Calculated properties

Y5RuPd2 in Pbam / DFT-r2SCAN / Fermi-level DOS projected onto Y 4d orbitals (per eV per Y atom) 0.68 / Fermi-level DOS projected onto Ru 4d orbitals (per eV per Ru atom) 0.12 / Fermi-level DOS projected onto Pd 4d orbitals (per eV per Pd atom) 0.091